Simulation summary

Calculations on an interstitial H2 molecule in amorphous InGaZnO4 (cooled at 3 K/ps) (mean over sites beside voids) with HSE06 (relaxed in HSE06) (remark: a learned potential made the glass; not checked against measurements) yield a minimum energy barrier for a single hop from H₂ to one H on a metal atom plus a hydroxyl, charge 0 of 0.61 eV and an E_mig of the lowest-barrier single jump of H₂ at q = 0 of 0.81 eV.
Calculations on the reaction O-H* + SiMe3(NMe2) → O-SiMe3* + HNMe2 (first ligand exchange) on hydroxylated α-cristobalite SiO₂(101) with 4.9 single silanols per nm² (surface supercell of 1.63 nm²) with r²SCAN+rVV10 yield a ΔZPE‡ (transition state minus adsorbed state) of 0.06 eV, a zero-point correction to ETS, with the separated reactants as the zero of energy of 0.05 eV, a change in the pre-reaction adsorption energy on including ZPE of -0.01 eV and a zero-point energy correction to the reaction energy from the separated reactants to the separated products of 0.05 eV.
Calculations on the reaction C3H7Cl2OSi* + H* → C3H8Cl2OSi at a full inhibitor layer of trichloro(propyl)silane (bound by Si(nPr)Cl3 + H* → SiC3H7Cl2* + HCl; 2.5 per nm²) on amorphous HfO2 with 6.7 OH per nm² (1.19 nm² cell) with r²SCAN+rVV10 (remark: this method missed its lab check on layers' densities and losses; one patch of a glass that a learned potential made) yield an Ea of 1.13 eV, a heat of reaction at the DFT energy level (ΔE), to adsorbed products of 1.08 eV, a ΔEr (gaseous product desorbed) of 2.61 eV and a desorption energy of the gaseous by-product of 1.54 eV.